Computed values

tetragonal (P42/nmc) ZrO₂:In with In at a cation-site fraction of 6.25% and compensating V_O at an O-site fraction of 1.56%, fully relaxed Zr₃₀In₂O₆₃ supercell, one special quasi-random structure by HSE06 on r²SCAN+rVV10 geometries (remark: not checked against measurements) => HOMO offset relative to the polar orthorhombic Pca2_1 phase, with levels aligned at the anions -0.13 eV, ΔE_CBM vs polar Pca21 phase (anion alignment) 0.15 eV